First-principles data

CaMg3O4 (010) (Cmmm)
functional: r²SCAN
surface energy: 0.91 J/m2

Zn7FeTa16N32 (P1), (001) surface
functional: r²SCAN
surface energy: 1.45 J/m2

NaAg15Al16Te8Se24 (1-10) (P1)
functional: r²SCAN
surface energy: 0.43 J/m2

wurtzite-stannite Cu2ZnGeS4 (120)
functional: r²SCAN
surface energy: 0.33 J/m2